DFT results

crystal & space group & case & functional & remark & result \\
\hline
tungstenite (WS2) & P63/mmc & Rh_W center & DD-RSH-CAM & less sure for a partly filled d or f shell & charge-state transition level (-/0) referenced to the VBM 0.73 eV; charge-state transition level (-/0) under the CBM 0.89 eV \\
oxygen vacancy in 3:2:1 amorphous In-Ga-Zn oxide (In:Ga:Zn cation ratio) & - & 174-atom sample no. 5, Fermi level at the conduction band minimum, against ½O2 & HSE06 & a learned potential made the glass; not checked against measurements & minimum formation energy among the sites for charge +2 2.21 eV; minimum formation energy among the sites for charge 0 2.36 eV \\
tetragonal (P42/nmc) ZrO2 with Sr on 6.25% of the cation sites and Mo on 6.25% of the cation sites & - & stress-free, one quasi-random Zr28Sr2Mo2O64 cell & r²SCAN+rVV10 & - & mean Sr charge state from Bader partitioning, positive for electron loss 1.60 e; mean Zr charge state from Bader partitioning, positive for electron loss 2.69 e; mean Mo charge state from Bader partitioning, positive for electron loss 2.81 e; mean O charge state from Bader partitioning, positive for electron loss -1.32 e \\
diffusion of subsurface H toward the Ni/Si-terminated NiSi(111) surface & - & axes b < a < c, the most weakly bound atom of an adsorbed layer of 10.4 H atoms/nm² (8 per cell), with the others left on the surface, from its most stable site up to 2.15 Å deep to that on the surface, no tunneling & BEEF-vdW + harmonic transition-state theory on rescaled rev-vdW-DF2 geometries and vibrations & not checked against measurements & log₁₀(k/s⁻¹) at 200 °C 12.0; log₁₀(k/s⁻¹) at 300 °C 12.2; log₁₀(k/s⁻¹) at 400 °C 12.4 \\
the gas-phase dissociation As(NMe2)3⁺ → As(NMe2)2 + NMe2⁺ & - & - & ωB97M-V//ωB97X-D3(BJ) & not checked against measurements; a ground state's spin is unsure; the ion is taken intact, though it has a lower isomer & E_diss at 0 K 3.99 eV \\
dissociation step *CCCHCHCC → *CCHCHCC + *C on the (110) facet of Mo & - & - & harmonic transition-state theory on optB88-vdW//rev-vdW-DF2 & the same calculation in rev-vdW-DF2 missed its lab check on barriers & log₁₀ of the forward rate constant kf (s⁻¹) at 200 °C 1.3; log₁₀ of the forward rate constant kf (s⁻¹) at 300 °C 3.4; log₁₀ of the forward rate constant kf (s⁻¹) at 400 °C 4.8; log10 of the reverse rate constant in s⁻¹ at 300 °C, per site at unit coverages 2.5 \\
diamond cubic Si & - & Ge_Si-N_Si associate, in its lowest form at each charge & DD-r²SCAN & - & Ω_rel at q = 0 -17.2 Å3; dE_f/dε for biaxial strain in the (001) plane, tension positive, q = 0 134 meV/%; dE_f/dε for uniaxial stress ∥ [110] (ε > 0 in tension, q = 0, min. over orientations) 5 meV/%; maximum ∂E_form/∂ε over orientations, uniaxial tension along [110] with lateral relaxation, charge state 0 121 meV/% \\
monoclinic HfO2 & P21/c & Al on Hf's site next to a vacancy of O, charge +2, spin 1/2, on the O site with 3 Hf at a mean 2.08 Å, about C1 symmetry, nucleus: Hf with 7 O at 2.03 to 2.26 Å, 4.32 Å from the atom with the most spin & DD-PBE0 on HSE06 geometries & the isotropic part lacks core polarization & isotropic hyperfine coupling constant of ¹⁷⁷Hf 5.66 MHz; ¹⁷⁷Hf dipolar HFC A_dip (A∥ = A_iso + 2A_dip) 1.45 MHz \\